Calculated properties

Q: What does OFR2 give for In substituting for Ge (4-fold site) in Sr2Pt4AlGe3 (P-4m2) (1 in 12)?
A: The density of electronic states g(E) within roughly 0.4 eV on either side of the Fermi level is 0.534 states/eV per atom.

Task: estimate the r2SCAN+SOC result for trigonal La2Pd6Zn (No. 164).
Answer: density of electronic states g(E) within roughly 0.4 eV on either side of the Fermi level 0.239 states/eV per atom

Q: What does DFT (r2SCAN) give for a Pb atom occupying an Al lattice site in monoclinic Ag3Al (No. 12) (1 in 8)?
A: The density of electronic states g(E) within roughly 0.4 eV on either side of the Fermi level is 0.275 states/eV per atom.

Task: estimate the hybrid DFT (HSE06) result for a Zn atom occupying a Mg lattice site (next to 4 Au, 4 Ir and 6 Mg) in tetragonal Mg3IrAu2 (No. 123) (1 in 12).
Answer: density of electronic states g(E) within roughly 0.4 eV on either side of the Fermi level 0.226 states/eV per atom

Q: What does DFT (r2SCAN) give for an Ag atom occupying a Ni lattice site in rhombohedral Ca2Ni6GeC (No. 166) (1 in 24)?
A: The density of electronic states g(E) within roughly 0.4 eV on either side of the Fermi level is 0.500 states/eV per atom.

Q: What does hybrid DFT (HSE06) give for Ru3CuAl4 (P4/mmm)?
A: The density of electronic states g(E) within roughly 0.4 eV on either side of the Fermi level is 0.261 states/eV per atom.

Task: estimate the OFR2 result for a neutral La-on-Sr antisite defect in tetragonal SrLaTi2O6 (No. 121) (40-atom cell).
Answer: density of electronic states g(E) within roughly 0.4 eV on either side of the Fermi level 0.339 states/eV per atom

Q: What does DFT (PBEsol) give for a neutral Co-on-S antisite (3-fold site) in Co4InS8 (F-43m) (26-atom cell)?
A: The density of electronic states g(E) within roughly 0.4 eV on either side of the Fermi level is 0.664 states/eV per atom, the spin polarization near the Fermi level is -20.24 %, the total magnetic moment per cell is 2.475 μ_B and the maximum site-projected spin moment is 1.821 μ_B.

Q: What does hybrid DFT (HSE06) give for a neutral Pd-site vacancy (site 7 of 7) in orthorhombic Pt3Pd13 (No. 38) (32-atom cell)?
A: The density of electronic states g(E) within roughly 0.4 eV on either side of the Fermi level is 1.144 states/eV per atom.

Task: estimate the DFT (PBEsol) result for a Zr atom occupying a Hf lattice site in trigonal Y2HfN3 (No. 164) (1 in 4).
Answer: density of electronic states g(E) within roughly 0.4 eV on either side of the Fermi level 0.185 states/eV per atom

Q: What does DFT (r2SCAN) give for tetragonal Ca2Ru3CoGe4 (No. 115)?
A: The density of electronic states g(E) within roughly 0.4 eV on either side of the Fermi level is 0.534 states/eV per atom.

Task: estimate the r2SCAN+D3(BJ) result for a Lu atom occupying a Sb lattice site (site 1 of 3) in hexagonal Sb2Te (No. 164) (1 in 24).
Answer: density of electronic states g(E) within roughly 0.4 eV on either side of the Fermi level 0.222 states/eV per atom

Q: What does rVV10 give for monoclinic MoWPt4Ni3 (No. 8)?
A: The density of electronic states g(E) within roughly 0.4 eV on either side of the Fermi level is 0.647 states/eV per atom.

Q: What does r2SCAN+D3(BJ) give for rhombohedral La8Ge3Se5 (No. 166)?
A: The density of electronic states g(E) within roughly 0.4 eV on either side of the Fermi level is 0.285 states/eV per atom.

Task: estimate the hybrid DFT (HSE06) result for monoclinic NbW4S8Se2 (No. 8).
Answer: density of electronic states g(E) within roughly 0.4 eV on either side of the Fermi level 0.188 states/eV per atom

Q: What does r2SCAN+D3(BJ)-ATM give for trigonal Ca2Pt6Si3 (No. 157)?
A: The density of electronic states g(E) within roughly 0.4 eV on either side of the Fermi level is 0.357 states/eV per atom.